monoclinic Hf2TiN3 [No. 12], -3% axial strain in the [001] direction
functional: AM05
N(E) within ~0.4 eV of EF: 0.330 states/eV per atom

monoclinic ZrTi2N3 [No. 15]
functional: PBEsol
N(E) within ~0.4 eV of EF: 0.420 states/eV per atom
configurational energy (Immm ordering taken as zero): 0.312 meV per atom